| Formula | Space group | Functional | Remark | Result |
|---|---|---|---|---|
| BaCu2F8 | C2 | r²SCAN | signs depend on the cell's orientation | e14 coefficient -0.02 C m⁻²; e16 coefficient -0.01 C m⁻²; e21 coefficient 0.21 C m⁻²; e22 coefficient 0.39 C m⁻²; e23 coefficient 0.04 C m⁻²; e25 coefficient -0.03 C m⁻² |
| rhombohedral ScIn2CrO6 | R3, rhombohedral | r2SCAN+U and HSE06 | signs depend on the cell's orientation | e11 coefficient 0.05 C m⁻²; e14 coefficient 0.08 C m⁻²; e15 coefficient -0.08 C m⁻²; e22 coefficient 0.05 C m⁻²; e31 coefficient -0.05 C m⁻²; e33 coefficient -1.09 C m⁻² |
| C8H8Cl2CoN4 | I4122 | r2SCAN+rVV10 and HSE06 | signs depend on the cell's orientation | e14 coefficient 0.04 C m⁻² |
| Ag2AlBS4 | I-4 | r²SCAN | signs depend on the cell's orientation | e14 coefficient 0.38 C m⁻²; e15 coefficient -0.08 C m⁻²; e31 coefficient -0.14 C m⁻²; e36 coefficient 0.04 C m⁻² |
| monoclinic NaGdMgWO6 | P21, monoclinic | r2SCAN and HSE06 | signs depend on the cell's orientation | e14 coefficient 0.00 C m⁻²; e16 coefficient 0.37 C m⁻²; e21 coefficient 0.55 C m⁻²; e22 coefficient 0.55 C m⁻²; e23 coefficient 0.51 C m⁻²; e25 coefficient -0.12 C m⁻² |
| triclinic IrTa(PO4)3 | P1, triclinic | r2SCAN and HSE06 | signs depend on the cell's orientation | e11 coefficient 0.07 C m⁻²; e12 coefficient -0.35 C m⁻²; e13 coefficient -0.14 C m⁻²; e14 coefficient -0.09 C m⁻²; e15 coefficient -0.31 C m⁻²; e16 coefficient 0.24 C m⁻² |
| triclinic Ti5O9 | P1, triclinic | r2SCAN+U and HSE06 | signs depend on the cell's orientation | e21 coefficient -0.22 C m⁻²; e22 coefficient -0.89 C m⁻²; e23 coefficient -0.01 C m⁻²; e24 coefficient -0.13 C m⁻²; e25 coefficient -0.19 C m⁻²; e26 coefficient -0.35 C m⁻² |
| Zr3O3N2 | Cm | r²SCAN | signs depend on the cell's orientation | e31 coefficient -0.14 C m⁻²; e32 coefficient -0.23 C m⁻²; e33 coefficient -0.39 C m⁻²; e35 coefficient -0.18 C m⁻² |